When Cs3FeBr5 in I4/mcm is calculated with hybrid DFT (HSE06), the sizes of the largest moments within atomic spheres (Fe) is 3.54 μB. When Mg14CoMnO16 in Pmmm is calculated with hybrid DFT (HSE06), the sizes of the largest moments within atomic spheres (Mn) is 4.14 μB and the sizes of the largest moments within atomic spheres (Co) is 2.58 μB. We ran hybrid DFT (HSE06) on KSrVF6 in P-31c and found that its sizes of the largest moments within atomic spheres (V) is 1.55 μB. When NaCeNiF6 in P-31c is calculated with hybrid DFT (HSE06), the sizes of the largest moments within atomic spheres (Ni) is 1.76 μB and the sizes of the largest moments within atomic spheres (Ce) is 0.94 μB. When Sr3CoO5 in I4/mcm is calculated with hybrid DFT (HSE06), the sizes of the largest moments within atomic spheres (Co) is 3.04 μB and the sizes of the largest moments within atomic spheres (O) is 0.37 μB. When Mn2Fe3W(PO4)6 in R3 is calculated with hybrid DFT (HSE06), the sizes of the largest moments within atomic spheres (Mn) is 4.34 μB, the sizes of the largest moments within atomic spheres (Fe) is 4.07 μB and the sizes of the largest moments within atomic spheres (W) is 0.42 μB. When Ni3Fe4(PO4)6 in P-1 is calculated with hybrid DFT (HSE06), the sizes of the largest moments within atomic spheres (Fe) is 4.00 μB, the sizes of the largest moments within atomic spheres (Ni) is 1.76 μB and the sizes of the largest moments within atomic spheres (O) is 0.12 μB. We ran hybrid DFT (HSE06) on Li2CaRhF8 in Cmmm and found that its sizes of the largest moments within atomic spheres (Rh) is 0.59 μB. When Zn2NiSbO6 in P21/m is calculated with hybrid DFT (HSE06), the sizes of the largest moments within atomic spheres (Ni) is 1.00 μB. When LiBa2PtO6 in Fm-3m is calculated with hybrid DFT (HSE06), the sizes of the largest moments within atomic spheres (Pt) is 0.90 μB and the sizes of the largest moments within atomic spheres (O) is 0.25 μB. We ran hybrid DFT (HSE06) on LiPaMoO4 in C2/m and found that its sizes of the largest moments within atomic spheres (Mo) is 1.56 μB. We ran hybrid DFT (HSE06) on TlFeO3 in Pnma and found that its sizes of the largest moments within atomic spheres (Fe) is 4.02 μB.